CrB-type ScSi, (1 0 0) facet, 7.9 Å slab by PBEsol -> density of states within about 0.2 eV of the Fermi level 0.962 states/eV per atom
Au₇CdInGa₂ in C2, No. 5 by PBEsol (remark: doubtful: the cell and its end members may not have kept one structure) -> energy of mixing from Au7In2Ga2 and Au7Cd2Ga2 in the C2/m structure 2.046 meV/atom
Ta₂PtAl₃ in R3̄m, No. 166, neutral N at an interstitial site, 24-atom host supercell, chemical potentials taken from the elemental phases by HSE06 (remark: doubtful: it includes the strain energy of another functional's geometry) -> formation energy 0.64 eV
TiNb₄Mo₅ in P4/mmm, No. 123 by BEEF-vdW (remark: doubtful: it includes the strain energy of another functional's geometry) -> formation energy -0.11 eV/atom
Mg₆CdZnO₈ in Cmmm, No. 65, Mg-site Cu (site 2 of 2), 1 out of 12 by PBEsol -> net spin moment of the cell 1 μB, largest spin moment on one atom 0.582 μB
A15 Mo3Al in Pm-3n, Zn substituting for Al, 1 in 8 by PBEsol -> substitution energy 0.92 eV
CoNi₃Cu₂Al₆ in Amm2, No. 38, neutral vacancy on the Ni sublattice (site 1 of 3), 24-atom supercell by BLYP -> density of states within about 0.4 eV of the Fermi level 0.386 states/eV per atom
CaMnIrGe₂ in I4̄m2, No. 119, (1 0 0) facet, 6.0 Å slab by r²SCAN+rVV10 -> computed band gap 0.00 eV
CsLi₂BiBr₆ in R3̄, No. 148 by PBEsol -> volume 35.8 Å³/atom
RhTeBr in P2₁/m, No. 11 by EV93 -> electron effective mass 0.37 m_e
ZrTeSe4 in C2/m, sheet, 2 layers by TM -> computed band gap 0.95 eV
PdAu4In2 in Cmmm, Cd substituting for In, 1 in 8 by HSE06 -> density of states within about 0.4 eV of the Fermi level 0.301 states/eV per atom
TiTaWRu in P4mm, No. 99 by PET-MAD-S 1.6 (machine-learned potential) -> formation energy -0.38 eV/atom
Zn2OS in I-42d, (110) surface, 3.5 Å film by rMS-RPBEl -> ionization potential 6.12 eV
ScTa₅Nb₃ in Imm2, No. 44 by r²SCAN -> computed band gap 0.00 eV
Sc₂Ir₃Zn in P3̄m1, No. 164, (112̄0) facet, 13.3 Å slab by r²SCAN+SOC -> density of states within about 0.2 eV of the Fermi level 0.500 states/eV per atom
Pt₃TeSe₂S₃ in Cm, No. 8 by rev-vdW-DF2 -> density of states within about 0.4 eV of the Fermi level 0.255 states/eV per atom, energy of mixing from Pt3TeS5 and Pt3TeSe5 in the Cm structure -2.528 meV/atom
alpha-Zn₃BPO₇ by HSE06+BSE -> refractive index at 589 nm with excitons 1.765
SrMnZrN₃, (110)-oriented film, ~9 Å thick, indexed on the ordered crystal's axes by HISS (remark: doubtful: this k-mesh is coarse for a metal) -> electron affinity 2.15 eV
Li₂ZnSi in P6₃/mmc, No. 194, (0001) facet, 16.3 Å slab by HSE06 (remark: doubtful) -> work function 2.32 eV
Fe₄AlSi₃ in P4/mmm, No. 123, Al-site Sn, 1 out of 4 by MS-B86bl (remark: doubtful: it includes the strain energy of another functional's geometry) -> substitution energy 2.66 eV
K₂AcBiSe₄ in P2/m, No. 10 by r²SCAN -> lattice constant a 7.659 Å, lattice constant b 4.442 Å, lattice constant c 8.096 Å
YHf₅N₆ in C2/m, No. 12, (0 1 0) facet, 4.8 Å slab by PBEsol -> density of states within about 0.2 eV of the Fermi level 0.580 states/eV per atom
Y₂SSeH₂ in P3̄m1, No. 164, (112̄0) facet, 7.5 Å slab by r²SCAN+rVV10 -> ionization potential 5.38 eV